{"compound": "rock-salt HfC(110) surface", "system": "9.7 Å thick", "method": "MS2", "near-Fermi-level density of states (DOS, window half-width ≈ 0.2 eV) [states/eV per atom]": 0.293}
{"compound": "ZnLiN", "space_group": "F-43m", "system": "Cd at the Li position (Cd_{Li}), sublattice concentration 1/16", "method": "PBEsol", "energy of substitution [eV]": 4.20}
{"compound": "Ti2CrN3", "space_group": "I4/mmm", "method": "PBE", "unit-cell parameter a [Å]": 2.987, "lattice constant c [Å]": 12.57, "calculated density [g/cm^3]": 5.617, "average nearest-neighbor distance [Å]": 2.049, "closest atom–atom distance [Å]": 2.011}
{"compound": "Zr6CN3", "space_group": "R3", "system": "neutral N vacancy (site 1 of 3), 30-atom cell", "method": "PBE", "average outward displacement of the defect's nearest neighbors [Å]": 0.062, "largest displacement of a host atom [Å]": 0.067}
{"compound": "MoGeSi", "space_group": "I4mm", "system": "(100) surface, 4.9 Å film", "method": "PBEsol", "specific surface energy [J/m²]": 2.50}
{"compound": "MgNaAs", "space_group": "P4/nmm", "method": "PBEsol", "calculated bandgap energy [eV]": 0.89}
{"compound": "BiSbSeTe2", "system": "two-dimensional crystal", "method": "r2SCAN+D3(BJ)", "remark": "doubtful", "VBM depth below vacuum [eV]": 5.22}
{"compound": "L12 MnNi3", "space_group": "Pm-3m", "system": "neutral Ni vacancy, 32-atom cell, Mn-rich", "method": "SevenNet-0 (machine-learned potential)", "formation enthalpy [eV]": 0.98}
{"compound": "1T-MnLi2O2(0001) surface", "system": "5.2 Å thick", "method": "PW91", "magnetic moment per atom [μB/atom]": 1.00}
{"compound": "AlBN2", "space_group": "P3m1", "method": "PET-OMat-S (machine-learned potential)", "formation energy [eV/atom]": -0.98}
{"compound": "cubic SnCs2Br6(111) surface", "system": "6.2 Å thick", "method": "HSE06@PBE", "calculated bandgap energy [eV]": 2.89}
{"compound": "Nb2TaP3", "space_group": "Cc", "method": "PBEsol", "volume [A^3/atom]": 15.5}
{"compound": "GaInNSb(11-20) surface", "space_group": "P3m1", "system": "3.9 Å thick", "method": "PBE", "E_vac − E_CBM [eV]": 3.45}
{"compound": "Cd6S4TeSe", "space_group": "C222", "method": "Stillinger-Weber (force field)", "transverse wave speed cT in a polycrystalline solid [km s⁻¹]": 2.562, "ΘD (elastic) [K]": 283.2}
{"compound": "InCu7O4", "space_group": "C2/m", "system": "neutral In-on-Cu antisite (site 3 of 4), 24-atom cell, from the pure elements", "method": "PET-MAD-S 1.6 (machine-learned potential)", "formation enthalpy [eV]": 0.21}
{"compound": "NbTa2Ge6", "system": "slab model of the (001) surface, t_film ≈ 14 Å, surface ∥ parent {0001}_hex, Ti replacing the outermost Ta", "method": "PBE", "average nearest-neighbor distance [Å]": 2.634, "vertical height h between the lowest and highest atoms [Å]": 11.63, "distance from a substituted site to the nearest host atom in the film [Å]": 2.583}
{"compound": "Cu3Sn", "system": "(0001) film, about 9 Å thick, with Au for the outermost Sn", "method": "PBEsol", "calculated bandgap energy [eV]": 0.00}
{"compound": "ordered W0.25Mo0.75S2", "space_group": "Pmm2", "system": "neutral native Mo interstitial (Mo_{i}), 24-atom simulation cell", "method": "PBE", "remark": "doubtful", "total spin moment ms of the cell [μB]": 0.186, "maximum spin magnetic moment on a single atom [μB]": 0.078}
{"compound": "L12 Au3Pd(111) surface", "space_group": "Pm-3m", "system": "4.7 Å thick", "method": "PBEsol", "average nearest-neighbor distance [Å]": 2.800, "slab thickness between the outermost nuclei [Å]": 2.428, "closest atom–atom distance [Å]": 2.800}
{"compound": "C2As2Te", "space_group": "P-3m1", "method": "r2SCAN+D3(BJ)", "formation energy [eV/atom]": 0.82}
{"compound": "MgSiO3(100) surface", "space_group": "C2/m", "system": "12.6 Å thick", "method": "PBE", "specific surface energy [J/m²]": 0.12}
{"compound": "ZrO2", "space_group": "P42/nmc", "system": "neutral O vacancy (V_{O}), oxygen-rich, 24 atoms/cell", "method": "LDA", "formation enthalpy [eV]": 6.47}
{"compound": "InSbSTe2", "space_group": "R3m", "system": "two-dimensional crystal, thickness 1 layer", "method": "MS2", "remark": "doubtful", "VBM depth below vacuum [eV]": 5.75}
{"compound": "phenacite-type Ge3N4(0001) surface", "system": "4.7 Å thick", "method": "PBE", "calculated bandgap energy [eV]": 0.34}